First-principles data

Task: estimate the PET-OMAD-S (machine-learned potential) result for AgAuSn [R-3m].
Answer: bulk elastic modulus 73 GPa

Task: estimate the MACE-MPA-0 (machine-learned potential) result for CdPbMgO<sub>2</sub>ICl [Cm, #8].
Answer: bulk elastic modulus 21 GPa

Task: estimate the DFT (r2SCAN) result for RhInTe<sub>2</sub> [R-3m, #166].
Answer: bulk elastic modulus 35 GPa

Q: What does DFT (r2SCAN) give for Ca2ScBiO6 [R-3]?
A: The bulk elastic modulus is 130 GPa.

Q: What does MACE-MPA-0 (machine-learned potential) give for Cu2GaFeTe4 [I-4]?
A: The bulk elastic modulus is 50 GPa.

Q: What does BEEF-vdW give for AuNa<sub>3</sub>O [Pm-3m, #221]?
A: The bulk elastic modulus is 32 GPa.

Q: What does DFT-PBEsol give for ZnCu<sub>2</sub>I<sub>4</sub> [I-42m, #121]?
A: The bulk elastic modulus is 24 GPa.

Q: What does DFT-PBEsol give for PdNb<sub>2</sub>C [R-3m, #166]?
A: The bulk elastic modulus is 218 GPa.

Task: estimate the rVV10 result for PdGeS4 [C2/m].
Answer: bulk elastic modulus 48 GPa

Q: What does DFT-PBEsol give for Sn<sub>2</sub>Co<sub>2</sub>ZrLa [P-3m1, #164]?
A: The bulk elastic modulus is 100 GPa.

Q: What does DFT-PBEsol give for RuGe [Pm-3m, #221]?
A: The bulk elastic modulus is 239 GPa.

Q: What does DFT-PBEsol give for CaP<sub>2</sub>N<sub>4</sub> [Cc, #9]?
A: The bulk elastic modulus is 113 GPa.

Task: estimate the DFT-PBEsol result for ZnCu<sub>2</sub>Sc<sub>2</sub> [Immm, #71].
Answer: bulk elastic modulus 99 GPa

Task: estimate the DFT-PBEsol result for AlAgMgCaS<sub>4</sub> [I-4, #82].
Answer: bulk elastic modulus 58 GPa

Q: What does r2SCAN+rVV10 give for WHf<sub>2</sub>S<sub>3</sub>Se<sub>3</sub> [P3m1, #156]?
A: The bulk elastic modulus is 40 GPa.

Q: What does DFT (LDA) give for chalcopyrite TlAgSe<sub>2</sub> [I-42d, #122]?
A: The bulk elastic modulus is 55 GPa.

Q: What does DFT-PBEsol give for PdKCsC<sub>2</sub> [P3m1, #156]?
A: The bulk elastic modulus is 34 GPa.

Q: What does DFT-PBEsol give for Sn<sub>2</sub>NiSrGe [I4mm, #107]?
A: The bulk elastic modulus is 71 GPa.

Task: estimate the DFT-PBEsol result for Gd3RbNa2S6 [C2/m].
Answer: bulk elastic modulus 45 GPa

Task: estimate the DFT-PBEsol result for Ga<sub>8</sub>P<sub>4</sub>As<sub>3</sub>Sb [P3m1, #156].
Answer: bulk elastic modulus 72 GPa

Q: What does PET-MAD-S 1.6 (machine-learned potential) give for InB<sub>4</sub>NAs<sub>4</sub> [R3m, #160]?
A: The bulk elastic modulus is 125 GPa.

Q: What does rVV10 give for V<sub>3</sub>Se<sub>2</sub> [I4/mmm, #139]?
A: The bulk elastic modulus is 69 GPa.

Q: What does vdW-DF2 give for RbCuS [P63/mmc]?
A: The bulk elastic modulus is 35 GPa.

Task: estimate the PET-OMAD-S (machine-learned potential) result for SnAlTi<sub>6</sub> [P4/mmm, #123].
Answer: bulk elastic modulus 106 GPa